Simulation summary

r2SCAN predicts that CaPdGe in Pnma has a ΔHf of -0.81 eV per atom.
r2SCAN shifted to the HSE06 gap+SOC gives PbH4Se in Cmcm a static refractive index n(0) of 2.56, a high-frequency dielectric constant of 6.53, a n(589 nm) of 3.24, a Δn(λ → ∞) of 0.829, a refractive-index anisotropy at 589 nm of 1.976 and a photon energy at which the direct absorption coefficient reaches 1 μm⁻¹ of 2.28 eV.
r2SCAN gives CaLa2MgCo in P4/mmm a V/N of 30.3 Å³ per atom.
r2SCAN gives Mg5SnO4(BO3)2 in C2/m an electron density-of-states effective mass of 0.46 m₀, a CB effective density of states at 300 K of 7.9e+18 cm^-3, a spacing of the two lowest CBs of 0.81 eV, an effective mass of holes of 20 m₀, a m*_DOS,h of 13 m₀ and a hole effective density of states (Nv) at 300 K of 1.1e+21 cm^-3.
r2SCAN predicts that SrAu4In5 in C2/m has a principal EFG component Vzz at the Sr site of -1.60 ×10²¹ V/m², an asymmetry parameter of the electric field gradient at Sr of 0.34, a Sr quadrupolar coupling magnitude of 11.8 MHz and a max. NQR freq. (Sr) of 1.95 MHz.
r2SCAN gives Y3Ni2Zn9 in Immm a ρλ figure of merit along the worst transport axis of 23.1 ×10⁻¹⁶ Ω m².
r2SCAN predicts that YBiCu2O2S2 in P4mm has a B/G ratio of 2.31, a longitudinal sound velocity of 4.69 km/s, a transverse wave speed cT of 2.46 km/s, an average sound velocity of 2.75 km/s, a θ_Debye of 328 K and a minimum lattice thermal conductivity κ_min of 0.86 W/(m K).
r2SCAN+rVV10 gives PdGa2Br8 in C2/m an average volume of palladium atoms by Bader partitioning of 18.8 Å3, an average volume of gallium atoms by Bader partitioning of 12.8 Å3 and an average volume of bromine atoms by Bader partitioning of 36.8 Å3.
r2SCAN gives La4FeSi in P-1 a site-projected magnetic moment of Fe of 2.34 Bohr magnetons.
r2SCAN+rVV10 predicts that C8H8Cu3Na2O16 in P-1 has a C24 of -1.9 GPa, a C25 of 4.5 GPa, a C26 of -4.5 GPa, a C34 of 3.0 GPa, a C35 of 1.2 GPa and a C36 of -0.2 GPa.
r2SCAN+rVV10 predicts that SO2Cl2 in Fdd2 has an average volume of sulfur atoms by Bader partitioning of 6.6 Å3, an average volume of chlorine atoms by Bader partitioning of 29.5 Å3 and an average volume of oxygen atoms by Bader partitioning of 18.6 Å3.
r2SCAN gives Nb6WIn in Pm-3 a plasma frequency of 3.20 eV, a Fermi-surface rms average of vF of 3.36 ×10⁵ m/s and a ρ0λ product of 17.3 ×10⁻¹⁶ Ω m².
HSE06 gives MgCuBi in P6_3mc a calculated Eg (with SOC) of 0.00 eV.
r2SCAN gives ZrFeAl in Amm2 a magnetization M of 0.16 μ_B/atom.
r2SCAN gives Li2Pd3B in P4332 a Pd quadrupolar coupling magnitude of 134 MHz, a max. NQR freq. (Pd) of 36.7 MHz, a principal EFG component Vzz at the B site of -0.63 ×10²¹ V/m², an asymmetry parameter of the electric field gradient at B of 0.00, a B quadrupolar coupling magnitude of 0.616 MHz and a max. NQR freq. (B) of 0.308 MHz.
r2SCAN predicts that MgIn5 in P4/mmm has an electronic DOS at the Fermi energy of 0.41 per eV per atom.
r2SCAN gives MoFe2B4 in Immm a nearest-neighbour B–B distance of 1.78 angstrom, a nearest-neighbour bond length d(Fe–B) of 2.10 angstrom and a nearest-neighbour bond length d(Mo–B) of 2.34 angstrom.
r2SCAN+U shifted to the HSE06 gap gives NaNiIrF6 in P-31c a photon energy at which the direct absorption coefficient reaches 1 μm⁻¹ of 4.65 eV, a calculated absorption onset relative to the band gap of 0.18 eV, a photon energy at which the direct absorption coefficient reaches 10 μm⁻¹ of 7.42 eV, a direct absorption coefficient at 589 nm of 0.00 per μm and a maximum theoretical PV efficiency for a 0.5-micrometer-thick absorber (direct absorption only) of 0.0 %.
r2SCAN gives Ba2Ag3Au4In in P-4m2 a 5d-projected local density of states at the Fermi level per eV per barium atom of 0.42, a 4d-projected local density of states at the Fermi level per eV per silver atom of 0.033, a 5d-projected local density of states at the Fermi level per eV per gold atom of 0.057, a 5s-projected local density of states at the Fermi level per eV per indium atom of 0.054 and a 5p-projected local density of states at the Fermi level per eV per indium atom of 0.74.
r2SCAN predicts that TaNb2In in P4/mmm has an optical absorption per unit volume of a small spherical particle in water between 400 and 700 nm of 13 μm²/μm³ and an optical absorption per unit volume of a small spherical particle in water between 700 and 1350 nm of 3.6 μm²/μm³.
r2SCAN predicts that BaZn5 in P6/mmm has a nearest-neighbour Zn–Zn distance of 2.68 angstrom and a nearest-neighbour bond length d(Ba–Zn) of 3.27 angstrom.
r2SCAN gives TaRhZn in P6_3/mmc a λ at the reflectance dip of 630 nm and a reflectivity at the dip of 56 %.
r2SCAN gives Co2Te3 in R-3c a DOS(EF) (with SOC) of 0.34 per eV per atom.
r2SCAN predicts that Zr3MoRh2 in P4/mmm has a principal EFG component Vzz at the Mo site of 8.85 ×10²¹ V/m², an asymmetry parameter of the electric field gradient at Mo of 0.00, a Mo quadrupolar coupling magnitude of 4.71 MHz, a max. NQR freq. (Mo) of 1.41 MHz, a principal EFG component Vzz at the Rh site of -5.97 ×10²¹ V/m² and an asymmetry parameter of the electric field gradient at Rh of 0.00.